Simulation summary

At the DD-r2SCAN level, C on Si's site next to F on C's site in 4H-SiC [P63mc] (on the hexagonal site of Si and the quasi-cubic site of C, net spin 0 μB at charge +3 and 1 μB at charge +2, in a metastable form at charge +3) (remark: such values missed their lab check) shows a vertical emission energy for radiative electron capture at charge state +3 of 2.21 eV, a Franck-Condon photoionization energy for electron release from charge +2 of 2.97 eV, an Eem for hole capture at q = +2 (vertical, if radiative) of 0.53 eV and a vertical valence-band-to-defect transition energy, initial charge +3 of 1.30 eV.